Computed values

Within r²SCAN+SOC, the (110) surface of Sr2Sn2Bi [Cmmm] (4.4 Å film) (remark: doubtful: it includes the strain energy of another functional's geometry) is found to have an E_surf of 0.60 J m⁻².
Within r2SCAN, Ni substituting for Ru in B2 TiRu [Pm-3m] (1 in 16) is found to have a substitution energy of 1.31 eV.